Simulation summary

| Crystal | Symmetry | System | Theory | Remark | Result |
|---|---|---|---|---|---|
| TeS₃ | Im3̄m | P atom occupying a Te lattice site (PTe), substituted fraction x = 1/8 | PBE | - | electronic DOS in a window of about ±0.4 eV centered on the Fermi energy 0.554 states/eV per atom |
| 6H-zinc(II) sulfide(101̄0) slab | - | film 10.8 angstroms in thickness | LDA | - | mean nearest-neighbor separation 2.218 Å; separation of the film's two opposite outermost atomic planes 10.23 Å; minimum interatomic distance 2.067 Å |
| Cd4ZnTe5 | Imm2 | - | PBE | - | average volume per atom 34.8 Å³/atom |
| CrSiTe3 | R-3 | neutral Cr interstitial, 30-atom cell, from the pure elements | LDA | doubtful: it includes the strain energy of another functional's geometry | E_f 1.48 eV |